DFT results

1. MoP₄ in C2/c: HSE06 hybrid DFT calculated bandgap 0.00 eV
2. Ba₂SiSe₄ in P2₁/m: r2SCANh calculated bandgap 3.44 eV
3. ZrVN in P4/nmm: DFT (PBE) calculated bandgap 0.00 eV
4. K₂CuRhCl₆ in P4/mnc: DD-r2SCANH with spin-orbit coupling calculated bandgap 1.71 eV
5. NaLi(BF₄)₂ in P4̄n2: r2SCAN0 calculated bandgap 11.76 eV
6. LiHfIrSn in F-43m: DFT (PBE) calculated bandgap 1.70 eV
7. Li5AuO4 in C2/m: HSE06 hybrid DFT calculated bandgap 3.87 eV
8. Sn₂SeS in P2₁/m: HSE06 hybrid DFT calculated bandgap 0.94 eV
9. Co₃Rh in P6₃/mmc: DFT (PBE) calculated bandgap 0.00 eV
10. Li₅MnN₄ in I4̄2m: HSE06 hybrid DFT calculated bandgap 1.75 eV
11. Li₂C₁₂ICl in P3: HSE06 hybrid DFT calculated bandgap 0.06 eV
12. Rb₂LiFeAs₂ in P4̄m2: r2SCAN+rVV10 calculated bandgap 0.54 eV
13. K₂TlAgF₆ in Fm3̄m: HSE06 hybrid DFT calculated bandgap 1.90 eV
14. Ca₄MgSe₃F₄ in R3̄m: HSE06 hybrid DFT calculated bandgap 3.67 eV
15. Be₂BPN₄ in I4̄2m: HSE06 hybrid DFT calculated bandgap 4.82 eV
16. LiTiPtIn in F-43m: HSE06 with spin-orbit coupling calculated bandgap 1.38 eV
17. Ti₄Ru in I4/m: r2SCAN meta-GGA calculated bandgap 0.00 eV
18. Fe₂VAl in Cmmm: r2SCAN meta-GGA calculated bandgap 0.00 eV
19. LiBiO₂ in C2/c: HSE06 hybrid DFT calculated bandgap 3.57 eV
20. LiCuAl2Se4 in Pc: HSE06 hybrid DFT calculated bandgap 3.07 eV
21. Bi2UO6 in P-3m1: r2SCAN+rVV10 calculated bandgap 1.84 eV
22. WHBr₂ in Cmcm: r2SCAN+U+rVV10 calculated bandgap 3.09 eV
23. K2BaI4 in Cc: HSE06 hybrid DFT calculated bandgap 4.88 eV
24. HgMnS2 in R3m: r2SCAN meta-GGA calculated bandgap 0.93 eV